Task: estimate the r²SCAN+rVV10 result for Cs2AgTaS4 [Fddd].
Answer: net moment 0.00 μB/atom

Q: What does DFT-r2SCAN give for the (210) surface of Fe13Pt3 [Pm-3m]?
A: The surface energy is 2.43 J/m2.

Q: What does r²SCAN+rVV10 give for lanthanum aluminum oxide (La₄Al₃O₁₀) [I4/mmm]?
A: The energy of formation is -3.60 eV/atom.

Q: What does DFT-r2SCAN give for CsCl-type ScPd?
A: The density is 7.03 g/cm³, the energy above competing phases is -66 meV/atom, the cohesive energy is 4.97 eV/atom and the states at Fermi level is 0.60 per eV per atom.